DFT results

r2SCAN gives TiNb6S8 (space group P2/m, #10) a formation energy of -1.25 eV/atom.
r2SCAN predicts that YSnGe (space group Cmcm, #63) has a formation energy of -0.68 eV/atom.
r2SCAN predicts that Na2HfS3 (space group C2/m, #12) has a formation energy of -1.72 eV/atom.
r2SCAN gives ZrSi3 (space group Cmcm, #63) (spin polarization neglected) a formation energy of -0.31 eV/atom.
r²SCAN+rVV10 predicts that Cr2UO9 (space group P-1, #2) has a formation energy of -2.21 eV/atom.
r²SCAN+rVV10 gives CsLuO2 (space group Pna21, #33) a formation energy of -2.90 eV/atom.
r2SCAN gives Bi2ScReO8 (space group P-1, #2) a formation energy of -1.98 eV/atom.
r²SCAN+rVV10 gives Li4TiS4 (space group I-4) (no spin) a formation energy of -1.45 eV/atom.
r²SCAN+rVV10 gives Ba2As (space group I4/mmm, #139) a formation energy of -1.08 eV/atom.
PBEsol gives Tb2TiN2S2 (space group Cmce) a formation energy of -1.92 eV/atom.
r2SCAN predicts that Sr3Sn2O7 (space group I4/mmm) has a formation energy of -2.56 eV/atom.
r2SCAN predicts that LaRhGe (space group Pnma, #62) has a formation energy of -0.94 eV/atom.